With WC, we obtain for B4NP2Sb (#115) a N(E) within ~0.2 eV of EF of 0.071 states/eV per atom.

Calculations on Be3Se5TeZn3 (#156) with DFT (PBEsol) (remark: doubtful) yield a static relative permittivity of 9.3.